Compound & Space group & Case & Functional & Remark & Result \\
\hline
titanium disilicide (TiSi2) & Cmcm & Ar bound to the Ti vacancy, Ar neighbors: 10 Si + 2 Ti, incl. vacancy formation energy, μ(Ar) from Ar(g), μ(Ti) from elemental Ti & PBEsol on rescaled r²SCAN geometries & not checked against measurements & solution energy (without zero-point energy) 8.90 eV; solution energy (with zero-point energy from r2SCAN) 8.96 eV \\
AuAl2 & Fm-3m & S trapped at a vacancy of Au, S next to 8 Al, including the vacancy's formation, S taken from H2S with release of H2, removed Au referred to the pure element & r²SCAN+rVV10 on rescaled r²SCAN geometries & not checked against measurements & solution energy (without zero-point energy) 1.36 eV; solution energy (with zero-point energy from r2SCAN) 1.24 eV \\
molybdenum hemicarbide (Mo2C) & Pbcn & Cl bound to the Mo vacancy, Cl in a Mo vacancy surrounded by 3 Mo and 4 C, C host atoms displaced from ideal sites, vacancy creation included, Cl supplied by HCl decomposition to H2, removed Mo to pure Mo & PBEsol on rescaled r²SCAN geometries & not checked against measurements & solution energy (without zero-point energy) 4.49 eV; solution energy (with zero-point energy from r2SCAN) 4.50 eV \\
interstitially incorporated Ni in amorphous HfAl2O5 & - & net charge -1, Fermi energy at midgap, cell average over ground-state sites & r²SCAN+rVV10 on r²SCAN geometries & not checked against measurements; a learned potential made the glass; the glass settled further in some cells & solution energy (against bulk Ni) 3.22 eV; solution energy (against a free Ni atom) -1.63 eV \\
trimolybdenum silicide (Mo3Si) & Pm-3n & Nb-on-Mo substitution, element-rich limits at μ_i = μ_i(pure element) or where a vacancy formation energy reaches zero, other compounds neglected & r2SCAN & not checked against measurements & solution energy (Mo-rich, Nb from bulk Nb) -0.38 eV; solution energy (Si-rich, Nb from bulk Nb) -0.83 eV \\
tungsten silicide (WSi2) & I4/mmm & Fe-on-Si substitution & r2SCAN & not checked against measurements; may not be converged with the cell's size & solution energy (against bulk Fe and bulk Si) 1.60 eV \\
rhodium monosilicide (RhSi) & Pnma & Na-on-Si substitution & RPBE on r²SCAN geometries & not checked against measurements & solution energy (against bulk Na and bulk Si) 3.28 eV \\
an extra Co atom in amorphous GeSe & - & charge +1, Fermi level at mid-gap, mean over cells' lowest sites & HSE06 on r²SCAN geometries & not checked against measurements; a learned potential made the glass; charge or spin leaves the guest in some cells & solution energy (against a free Co atom) -3.22 eV \\